Task: estimate the rev-vdW-DF2 result for the reaction MoO2Cl2* → MoO2Cl* + Cl* on Mo(321) precovered with 12.6 NH per nm² (1.11 nm² cell) (remark: this method missed its lab check on clean surfaces' barriers; the saddle has no imaginary mode on a rigid slab).
Answer: transition-state energy relative to the gas-phase reactant -3.43 eV